Simulation summary

We ran DFT (r2SCAN) on tetragonal Sc$_{3}$MgPd$_{2}$ in P4/mmm and found that its nearest-neighbour bond length d(Sc–Pd) is 2.83 Å and its nearest-neighbour bond length d(Sc–Mg) is 3.12 Å.
We ran r2SCAN+rVV10 on monoclinic C$_{34}$H$_{20}$ in C2 and found that its nearest-neighbour bond length d(C–H) is 1.06 Å and its minimum C–C interatomic distance is 1.21 Å.
We ran DFT (r2SCAN) on orthorhombic Y$_{3}$Ni$_{4}$Si$_{4}$ in Immm and found that its nearest-neighbour bond length d(Ni–Si) is 2.42 Å, its minimum Si–Si interatomic distance is 2.46 Å and its nearest-neighbour bond length d(Y–Si) is 2.85 Å.
We ran r2SCAN+rVV10 on orthorhombic K$_{2}$PbPuCl$_{8}$ in Pmmm and found that its nearest-neighbour bond length d(Pu–Cl) is 2.69 Å, its nearest-neighbour bond length d(Pb–Cl) is 2.95 Å and its nearest-neighbour bond length d(K–Cl) is 3.06 Å.